With HSE03, we obtain for Ba3Bi4O12 in #204 an electronic density of states near the Fermi level (within about 0.4 eV) of 0.067 states/eV per atom.

With HSE06 hybrid DFT, we obtain for a neutral Zn vacancy in MgCd2ZnO4 in P2/m (32-atom cell, from the pure elements) (remark: doubtful: it includes the strain energy of another functional's geometry) a defect formation energy of 6.29 eV.

With r2SCAN meta-GGA, we obtain for Zn-site Au in Ca3Mg7Zn2 in #166 (1 of 8 replaced) an electronic density of states near the Fermi level (within about 0.4 eV) of 0.549 states/eV per atom.

With r²SCAN+D3(BJ)-ATM, we obtain for the (001) surface of V2TiO5 in Cmcm (4.9 Å film) (remark: doubtful: the result may have an error that comes from the set-up or the analysis) a largest on-site spin moment of 1.431 μB.

Calculations on a (11-20)-oriented surface of NaIBr2 in #194 (d_slab = 4.6 Å) with HSE06 hybrid DFT yield an average distance from each atom to its closest neighbor of 2.753 Å, a z_max − z_min of the slab's atomic positions of 3.000 Å and a minimum interatomic distance of 2.712 Å.

Calculations on a (11-20)-oriented surface of CsLuTe2 in #194 (d_slab = 11.0 Å) with MS1 yield an ionization energy of 4.02 eV.

Calculations on TiRh7 in #225 with r2SCAN meta-GGA yield an electronic density of states near the Fermi level (within about 0.4 eV) of 0.951 states/eV per atom.

With DFT (PBEsol), we obtain for Mg7CuPb4 in #44 (closely spaced impurity pair) an electronic density of states near the Fermi level (within about 0.4 eV) of 0.233 states/eV per atom and a defect pairing energy (negative when pairing is favourable) of -0.124 eV.

With BEEF-vdW, we obtain for Ni-site Zn in ε-nickel nitride (1 of 18 replaced) (remark: doubtful: it includes the strain energy of another functional's geometry) an energy of substitution of 0.24 eV.

With r²SCAN+SOC, we obtain for a (100)-oriented surface of Ba3Pd2Ga2 in #71 (d_slab = 10.9 Å) an electronic density of states near the Fermi level (within about 0.2 eV) of 0.650 states/eV per atom.

Calculations on a (010)-oriented surface of Ca2AlSi in #38 (d_slab = 11.1 Å) with DFT-LDA yield a γ_surf of 1.03 J/m2.

With r²SCAN+D3(BJ), we obtain for a neutral vacant Te site in 1T-hafnium ditelluride in #164 (hafnium-rich, 27 atoms/cell) a defect formation energy of 1.76 eV.